Task: estimate the DFT-r2SCAN result for the As1 C2 Sn1 Ta4(11-20) surface in P-6m2, No. 187 (8.1 Å thick layer).
Answer: surface energy 2.26 J m-2

Q: What does DFT-r2SCAN give for Br3 Cs4 Cu1 in Cmmm, No. 65?
A: The formation energy per atom is -1.44 eV/atom.